Calculated properties

When an O atom (bonded to 3 Zn; to 4 Zn without the defect; 3.34 Å from the defect) at an O vacancy with one H 3.4 Å away (charge -1; as H on metal; the missing O was bonded to 1 Ga and 2 Zn; the metals nearest to the vacant site are Zn at 1.6 Å, Zn at 1.7 Å, Zn at 2.1 Å, Zn at 2.2 Å and Zn at 3.3 Å) in non-crystalline In–Ga–Zn oxide with [In]:[Ga]:[Zn] = 1:1:4 is calculated with r2SCAN (remark: not checked against measurements; a learned potential made the glass; it may ionize in a larger cell; metals trap two of the electrons, and in HSE06 such forms are almost never as stable as charge +1; includes a lasting rearrangement of the glass; without the cell's charged background, about 0.2 eV higher per unit of positive charge; with the core hole its sign may differ), the O 1s binding energy shift without final-state effects, relative to the O average in the defect-free film is -0.70 eV and the O 1s binding energy shift in the initial-state approximation, relative to the same atom without the defect is -0.34 eV.